DFT results

formula	space group	case	method	remark	result
fergusonite LuTaO$_{4}$	C2/c	-	r2SCAN	-	minimum first-shell distance around Ta 1.862 angstrom; distance from tantalum to the furthest atom in its first coordination sphere 1.941 angstrom
Al3PO7	R3m	-	r²SCAN+D4	-	effective mass of electrons 0.44 m_e
Zr$_{3}$S$_{2}$Se$_{4}$	P$\bar{3}$m1	+2% biaxial strain in the (0001) plane	rVV10	-	volume 25.8 Å3/atom
Ti$_{2}$N$_{2}$S	I4/mmm	-	r²SCAN+SOC	-	formation energy -1.55 eV atom⁻¹
MgCu$_{2}$Al	C2/m	-	LDA	-	volume 13.3 Å3/atom
L12 CrPd$_{3}$	-	-0.5% uniaxial strain along [001]	r2SCAN	-	N(E) within ~0.4 eV of E$_{F}$ 1.107 states/eV per atom; largest normal-mode wavenumber at the simulation cell's Brillouin-zone center 242.1 cm-1; largest on-site spin moment 3.570 Bohr magnetons; strain energy per atom 0.108 meV per atom; applied uniaxial stress (σ > 0 for tension) -0.477 GPa
NiSi	P4/nmm	-	PBEsol	-	lowest Γ-point phonon frequency excluding acoustic modes (imaginary reported as negative) 189.6 cm-1
CGeSi4	P3m1	-	PBEsol	-	volume 17.1 Å3/atom
W2SeS2Te	Cm	+0.5% uniaxial strain along [001]	HSE06	-	calculated lowest direct band-gap energy E$_{dir}$ 0.995 eV
Ti3NbCN3	Pmm2	-	PBEsol	-	calculated bandgap energy 0.00 eV
Au$_{2}$AgSn$_{2}$	P3m1	-	PET-OMat-S (machine-learned potential)	without LO-TO splitting	highest Γ-point phonon frequency 121 cm-1
VRh$_{2}$Ir	P4/mmm	-	PET-OMAD-S (machine-learned potential)	-	formation energy -0.43 eV atom⁻¹